DFT results

Pt5W (Amm2) was studied in PET-OMat-S (machine-learned potential), where its formation energy equals -0.16 eV/atom.

Within r²SCAN+rVV10, Ni4Zr2HfGe4 (Immm) is found to have a formation energy of -0.75 eV/atom.